PET-OMat-S (machine-learned potential) gives AlAsGaSb in #160 a formation energy of -0.22 eV atom⁻¹. WC gives KLiNb2O6 in R3 (remark: doubtful: it includes the strain energy of another functional's geometry) a formation energy of -2.59 eV atom⁻¹. PBEsol predicts that intermetallic ThBi2 in #129 has a formation energy of -0.57 eV atom⁻¹. optB88-vdW gives osmium technetium oxide (OsTcO6) in #123 a formation energy of -1.44 eV atom⁻¹. PBE predicts that HfO6PbSrZr in #82 has a formation energy of -2.89 eV atom⁻¹. PBEsol predicts that HfNiGe5 in P4/mmm has a formation energy of -0.08 eV atom⁻¹. rev-vdW-DF2 predicts that TaWS4 in P-6m2 has a formation energy of -1.07 eV atom⁻¹. LDA gives S9SeSn4V in #156 a formation energy of -0.56 eV atom⁻¹. PBE predicts that P2S6Ti in #43 has a formation energy of -0.60 eV atom⁻¹. r2SCAN predicts that ordered Cs0.2K0.8 in #12 has a formation energy of 0.01 eV atom⁻¹. PBE gives cobalt nickel silicide (CoNi3Si2) in #164 a formation energy of -0.48 eV atom⁻¹. PBE gives BaNbO6SrZr in #99 a formation energy of -3.05 eV atom⁻¹. PBEsol predicts that hexagonal FeGe in P6/mmm (spins ferromagnetic) has a formation energy of -0.18 eV atom⁻¹. PBE gives intermetallic MnFePt3Ni3 in #115 a formation energy of -0.24 eV atom⁻¹. PBE gives intermetallic RuAl2 in #59 a formation energy of -0.34 eV atom⁻¹. PBE gives copper tantalum oxide (Cu2Ta2O7) in #5 a formation energy of -1.89 eV atom⁻¹. PBEsol predicts that Zn6SSe5 in Cm (remark: doubtful: it includes the strain energy of another functional's geometry) has a formation energy of -0.69 eV atom⁻¹. rev-vdW-DF2 predicts that WMoSeTe3 in P-3m1 has a formation energy of -0.24 eV atom⁻¹. rSCAN gives titanium niobium silicide (TiNbSi2) in #25 (remark: doubtful: it includes the strain energy of another functional's geometry) a formation energy of -0.45 eV atom⁻¹. vdW-DF-cx gives lead ruthenium selenide (PbRuSe4) in #65 a formation energy of 0.10 eV atom⁻¹. PET-OMat-S (machine-learned potential) gives scandium indium yttrium nitride (Sc2In2YN5) in #160 a formation energy of -1.01 eV atom⁻¹. WC gives intermetallic FeCo2Pd in #99 (remark: doubtful: it includes the strain energy of another functional's geometry) a formation energy of 0.04 eV atom⁻¹. MACE-MPA-0 (machine-learned potential) predicts that Co2GeNi2Si3 in #6 has a formation energy of -0.47 eV atom⁻¹. LDA predicts that GaInSeTe in #160 has a formation energy of -0.34 eV atom⁻¹.